{"formula": "quartz (O2Si)", "sg": "No. 154", "case": "F(O)-F(O) pair, charge +1, spin 1/2, about C1 symmetry, nucleus: Si with 2 O at 1.58 Å and 2 F at 1.59 to 1.86 Å, 2.84 Å from the atom with the most spin", "xc": "PBEsol on HSE06 geometries", "remark": "this charge is never the stable one", "net spin on the atom (in its Voronoi cell) [electrons]": 0.201}
{"formula": "InGaZnO4 in a low-density amorphous state at 4.75 g/cm³", "case": "Zn atom (bonded to 4 O at 1.90 to 2.10 Å), quenched, defect-free, sample ID 6", "xc": "HSE06 on r2SCAN geometries", "remark": "such values missed their lab check; a learned potential made the glass", "quadrupole coupling C_Q of ⁶⁷Zn [MHz]": 28.1}
{"formula": "p(2×2) asymmetric-dimer reconstruction of clean Si(100)", "case": "C atom (bonded to 2 O and C, and to Si of the surface) of intact adsorbed acetic acid, surface coverage 0.85 nm⁻²", "xc": "r2SCAN ΔSCF on r2SCAN+rVV10 geometries", "core-level C 1s binding energy (from the vacuum level of the adsorbate-free surface, calibrated to one measured line) [eV]": 291.69}